Calculated properties

Compound & Case & Method & Remark & Forward-switching intrinsic E$_c$, from the steepest gradient of the energy–polarization path [MV/cm] & Backward-switching intrinsic E$_c$, from the steepest gradient of the energy–polarization path [MV/cm] \\
\hline
polar orthorhombic (Pca21) Hf0.5Zr0.5O2 with La on 3.12% of the cation sites, Al on 3.12% of the cation sites and compensating vacancies on 1.56% of the O sites & stress-free, one quasi-random Hf15Zr15LaAlO63 cell, uniform polarization reversal with the polar and spacer layers swapping roles & r²SCAN+rVV10 & this method missed its lab check; another path to the same state is lower; real films switch at far lower fields & 12.1 & 12.8 \\